Computed values

1. F-covered hcp Ru(11-20), coverage of one F atom per surface cell, slab supercell with a 80 Å² surface area per side: r2SCAN mean length of the Ru–F bonds joining the added atoms to the substrate 2.09 Å